With r2SCAN on HSE06 geometries, we obtain for the (Mg_Al + C_N) complex in wurtzite aluminum nitride (charge -1, spin 1/2, about C3v symmetry, nucleus: Al with 4 N at 1.86 to 1.91 Å, 4.92 Å from the atom with the most spin, mean of 3 alike) (remark: the isotropic part lacks core polarization) a ²⁷Al isotropic hyperfine coupling constant of 2.14 MHz and a ²⁷Al anisotropic hyperfine constant b (A∥ = a + 2b) of 0.51 MHz.

With HSE, we obtain for the (Si_Al + Cl_O) complex in α-alumina (charge -1, spin 1/2, about C1 symmetry, nucleus: Al with 6 O at 1.87 to 2.21 Å, 2.48 Å from the atom with the most spin) (remark: the isotropic part lacks core polarization) a ²⁷Al isotropic hyperfine coupling constant of 96.4 MHz and a ²⁷Al anisotropic hyperfine constant b (A∥ = a + 2b) of 5.72 MHz.